We ran rev-vdW-DF2 on the band of the C-H stretch of CH3 bonded to two Ru (the lower in wavenumber of 2 such; one mode per cell) at the reacting site after the step AlMe3 → AlMe2* + Me* on adsorbate-free Ru(0001) (slab model with a cell area of 1.0 nm²) (remark: such values missed their lab check in r2SCAN+rVV10; the product may have lower forms) and found that its harmonic wavenumber is 2261 cm-1.
We ran PBEsol at r2SCAN's lattice on a B–Ge defect pair (B<sub>Al</sub>–Ge<sub>Al</sub>) in AlN (aluminum nitride) (charge -1, Cs symmetry, local vibrational mode: the only one, mainly a stretch of N-B) and found that its harmonic wavenumber is 1307 cm-1.